First-principles data

Within HISS, the near-interfacial P_Si defect with H incorporated in HfO₂-on-Si(001) (depth 8.5 Å in the Si, upper (001) face against HfO₂, interface 1) (remark: one site in one model; the passivant doesn't stay bonded at the defect; not checked against measurements) is found to have a hydrogen binding energy referenced to the free atom for a Fermi level at the silicon valence band edge (positive when bound) of 1.18 eV, a H binding energy with respect to the isolated atom, Fermi energy at the centre of the Si band gap (positive if binding is favourable) of 0.87 eV and an Eb vs. free H atom (EF = EC of Si, positive if bound) of 1.58 eV.
Within HISS, the N_2O≡Si• dangling bond with added H, near the Si₂N₂O/Si(001) interface (3.4 Å into the a-Si₂N₂O from interface 2) (remark: one site in one model; a lower structure may be missing; not checked against measurements) is found to have a H binding energy with respect to the isolated atom, Fermi energy at the centre of the Si band gap (positive if binding is favourable) of 2.51 eV and an Eb vs. free H atom (EF = EC of Si, positive if bound) of 3.22 eV.
Within DFT-HSE06, substitutional C on an O site with added H near the amorphous Al₂O₃/amorphous InGaZnO₄ interface (0.1 Å into the a-InGaZnO₄ from interface 2) (remark: one site in one model; the passivant doesn't stay bonded at the defect; its depth differs with its charge; not checked against measurements) is found to have a H binding energy at fixed charge state q = +1 (free-atom reference, positive = bound) of 3.58 eV.
Within DFT-HSE06, substitutional C on an O site with added H near the amorphous Al₂O₃/amorphous In₃GaZn₂O₈ interface (2.3 Å into the a-In₃GaZn₂O₈ from interface 1) (remark: one site in one model; includes a wider rearrangement of the stack; an unsure charge correction; the passivant doesn't stay bonded at the defect; its depth differs with its charge; not checked against measurements) is found to have an E_bind of H (isolated-atom reference, positive = stable against loss of the atom), EF at the amorphous In₃GaZn₂O₈ VBM of 5.12 eV, a binding energy with respect to atomic H (positive = exothermic binding) at EF = EV + Eg/2 of amorphous In₃GaZn₂O₈ of 3.99 eV and a H binding energy with EF at the conduction band edge of a-In₃GaZn₂O₈ (free-atom reference, positive = bound) of 2.86 eV.